- Ge(100)-(2×1):H,SH in which every dimer carries one SH and one H and every SH sits on the same side of the row, etch step (*Ge)2(*GeH)Ge(SH) + HF(g) + HF(g) → (*Ge)(*GeH)GeF(SH) + *GeH + HF(g) (HF breaking the Ge-Ge back bond, with a second HF as the proton's relay), initial-state site: d(Ge–S) = 2.26 Å, d(Ge–Ge) = 2.45, 2.46, 2.50 Å, cell area 1.28 nm²: transition-state theory on ωB97M-V//r2SCAN+rVV10 (remark: r2SCAN+rVV10 missed its lab check on barriers) lg(k/s⁻¹) at 25 °C, reactant already adsorbed -13.6, lg(k/s⁻¹) at 250 °C, reactant already adsorbed -2.2, lg(k/s⁻¹) at 600 °C, reactant already adsorbed 3.8
- α-cristobalite SiO2(101) with 4.9 NH2 per nm², etch step (*O)2SiF2 + HF(g) + HF(g) → (*O)SiF3 + *OH + HF(g) (HF breaking the Si-O back bond, with a second HF as the proton's relay; once the site has reacted with 1 HF), 1.63 nm² cell: transition-state theory on rev-vdW-DF2//r2SCAN+rVV10 (remark: r2SCAN+rVV10 missed its lab check on barriers; a higher saddle may lie on the way; the surface is metastable, as it has a lower form) log10 of the rate constant in s⁻¹ for passage from the adsorbed state through the TS at 25 °C -9.2, log10 of the rate constant in s⁻¹ for passage from the adsorbed state through the TS at 250 °C -0.1, log10 of the rate constant in s⁻¹ for passage from the adsorbed state through the TS at 600 °C 4.8
- β-Si3N4(10-10) slab capped with 4.5 NH2/nm² and 4.5 NH/nm², etch step (*N)3Si(NH2) + HF(g) + NH3(g) → (*N)3SiF + NH3(g) + NH3(g) (HF replacing NH2, with NH3 as the proton's relay), simulation box with 1.32 nm² in-plane area: transition-state theory on rev-vdW-DF2//r2SCAN+rVV10 (remark: r2SCAN+rVV10 missed its lab check on barriers) log10 of the rate constant in s⁻¹ for passage from the adsorbed state through the TS at 25 °C 0.0, log10 of the rate constant in s⁻¹ for passage from the adsorbed state through the TS at 250 °C 6.1, log10 of the rate constant in s⁻¹ for passage from the adsorbed state through the TS at 600 °C 9.4
- otherwise uncovered silicon (001) surface with 2×1 periodicity, reaction Al(CH3)2* → AlCH3* + CH3* (decomposition of an adsorbed fragment; the group's CH3 moves to a surface Si atom that is three or more bonds from its site, and its Al atom bonds to a surface Si atom that is two bonds from its site) at the two atoms of one dimer (Si-Al(CH3)2 and Si-CH3), slab model with a 2.36 nm² lateral cell: transition-state theory on RPBE//r2SCAN+rVV10 (remark: r2SCAN+rVV10 missed its lab check on barriers; a state with two lone dangling bonds may have a lower, spin-polarized form; the reference surface relaxed to a lower form) lg(k/s⁻¹) at 400 °C 9.5, lg(k/s⁻¹) at 600 °C 10.1, lg(k/s⁻¹) at 800 °C 10.5, lg(k/s⁻¹) at 1000 °C 10.7